Computed values

gas-phase reaction InMe2Cl + HF → InMe2F + HCl / r2SCAN-D4//PBE0-D3(BJ) (remark: not checked against measurements) / reaction enthalpy at 298 K 44.0 kJ/mol
amorphous multicomponent oxide with In, Ga and Zn cations in a mole ratio of 4:2:3, In atom (with a share of the trapped electrons; neighbours O at 2.18, 2.19, 2.20 and 2.30 Å; nearest metal In at 3.03 Å; 1.41 Å from the defect) at an O vacancy holding one H (charge -1; as H on metal; the missing O was bonded to 1 In, 1 Ga and 2 Zn; nearest metals In at 1.4 Å, In at 2.1 Å, In at 2.1 Å, Zn at 3.0 Å and Ga at 3.4 Å) / HSE06 ΔSCF on r2SCAN geometries (remark: not checked against measurements; a learned potential made the glass; metals trap two of the electrons, and in HSE06 such forms are almost never as stable as charge +1; without the cell's charged background, about 0.2 eV higher per unit of positive charge) / core-level In 3d binding-energy shift (relative to its element's mean in the defect-free film) -0.43 eV
β-Si3N4, iron at an interstitial site (Fe_{i}), total magnetic moment 2 μB for q = 0 and 3 μB for q = -1, metastable configuration at q = 0 / HISS (remark: a lower electronic state was found; this method missed its lab check) / transition level above valence band (0/-1) 3.32 eV / transition level below conduction band (0/-1) 3.30 eV
gas-phase fragmentation of precursor ion [GaH(NH3)]⁻ (a loose complex) to product ion [GaH]⁻ by neutral loss of NH3 / ωB97M-V//ωB97X-D3(BJ) (remark: not checked against measurements; the ion is at best metastable; a dipole-bound anion wouldn't show in this basis) / dissociation energy at 0 K 0.20 eV
intermediate in the aqueous cleavage of the Si-N bond of Si(OH)3-NH2 (a cluster model of silicon nitride) by H3PO4, 1 further explicit water, etchant at 1 mol/L, associative path; at this point: adduct / B3LYP-D4/C-PCM / Si-N distance (bond to the leaving group) 1.951 Å
(110) surface of molybdenum with a 2×1 superstructure of oxygen in threefold hollows at half-monolayer coverage, surface O atom (bonded to 3 Mo, and to Si of the adsorbate; 0.1 Å above the adsorbate-free surface's top heavy atom) beside intact adsorbed SiMe2(NMe2)2, at a coverage of 0.89/nm² / r2SCAN ΔSCF on r2SCAN+rVV10 geometries (remark: its lab check passed, but had no case like this) / core-level O 1s binding energy (from the Fermi level, calibrated to one measured line) 530.87 eV
C_S in free-standing monolayer 1T-HfS2 / rev-vdW-DF2 (remark: the same atoms are lower as another defect; one charge is never the lowest in HSE06 (negative U); such values missed their lab check) / transition level above valence band (0/-1) 0.77 eV / transition level below conduction band (0/-1) 0.45 eV / transition level relative to the vacuum level (0/-1) -5.74 eV
gaseous W(CO)2(PH3)⁻, doublet, anion of: dicarbonyl(phosphine)tungsten / ωB97X-D3(BJ) / W-C distance (center to ligand) 1.897 Å / W-P distance 2.288 Å / C-W-C angle 84 degrees / C-W-P angle 83 degrees